First-principles data

Calculations on an O atom (bonded to 1 In and 2 Ga; 3.47 Å from the defect) at an O vacancy holding one H (charge -1; as H on metal; the missing O was bonded to 2 In and 1 Zn; nearest metals In at 1.6 Å, In at 1.8 Å, Zn at 2.2 Å, Zn at 2.6 Å and In at 3.4 Å) in amorphous InGaZnO4 of low density (5.24 g/cm³) with r2SCAN (remark: such values missed their lab check; a learned potential made the glass; metals trap two of the electrons, and in HSE06 such forms are almost never as stable as charge +1) yield a ¹⁷O quadrupolar coupling constant C_Q of 4.53 MHz and a η_Q of 0.58.
With HSE06, we obtain for B on Si's site next to interstitial H in alpha-quartz SiO2 (space group P3221) (charge -1, spin 1/2, about C1 symmetry, nucleus: O with 2 Si at 1.61 Å, 2.43 Å from the atom with the most spin) (remark: this charge is never the stable one) a spin-up minus spin-down p occupation in the atom's PAW sphere of 0.015 electrons.